Q: What does B3LYP-D4/C-PCM give for the third transition state in the aqueous oxidation of the Si-As bond of SiH2(OH)-AsH2 (a cluster model of arsenic-doped silicon) by H2O2 with HCl (3 further explicit waters, etchant at 1 mol/L, its parts already together, multistep oxidation; at this point: As-O forms, Si-As breaks, O-O breaks and H transfer)?
A: The Si-As distance (bond to the leaving group) is 2.482 Å and the magnitude of the imaginary frequency is 325 cm-1.